First-principles data

Q: What does GGA-PBEsol give for ordered Ga0.2Al0.8Sb (space group R3m, #160)?
A: The average volume per atom is 29.1 Å^3/atom.

Task: estimate the HSE06@PBE result for a sheet of SnGeSeTe (space group Pmc21) (3 layers) (remark: doubtful).
Answer: ionization potential 4.51 eV

Q: What does rev-vdW-DF2 give for ordered BiSeI0.75Br0.25 (space group Pm, #6)?
A: The formation enthalpy is -0.59 eV atom⁻¹.

Q: What does GGA-PBEsol give for Pb substituting for Al (site 2 of 2) in In2AlN3 (space group P3m1) (1 in 6) (remark: doubtful: the moment doesn't fit the electron count, so bands are partly filled on this k-mesh)?
A: The net spin magnetization integrated over the cell is 0.877 μ_B and the largest on-site spin moment is 0.139 μ_B.